First-principles data

rock-salt KF was studied in r²SCAN+U+rVV10, where its net magnetic moment μ equals 0.00 μB per atom.